Compound	Case	Theory	Remark	Result
amorphous SiO₂ with a surface OH density of 4.1 nm⁻²	reaction O-H* + SiH3Me → O-SiH2Me* + H2 (first ligand exchange), 1.45 nm² cell	transition-state theory on HSE06-D3(BJ)//r2SCAN+rVV10	r2SCAN+rVV10 missed its lab check on barriers; one patch of a glass that a learned potential made	log10(r/s⁻¹) per free site from the gas at 1 Torr and 100 °C -12.0; log10(r/s⁻¹) per free site from the gas at 1 Torr and 200 °C -9.2; log10(r/s⁻¹) per free site from the gas at 1 Torr and 300 °C -7.4; log10(r/s⁻¹) per free site from the gas at 1 Torr and 400 °C -6.1; log10 of the rate constant (s⁻¹) for reaction from the adsorbed state at 100 °C -9.1; log10 of the rate constant (s⁻¹) for reaction from the adsorbed state at 200 °C -4.9
W-doped polar orthorhombic (Pca2_1) Hf₀.₅Zr₀.₅O₂ with W on 12.5% of the cation sites and compensating vacancies on 6.25% of the cation sites	stress-free, one quasi-random Zr14Hf12W4O64 cell	DFT (r2SCAN)	not checked against measurements; the polar phase is strongly distorted	mean electronic dielectric constant 4.87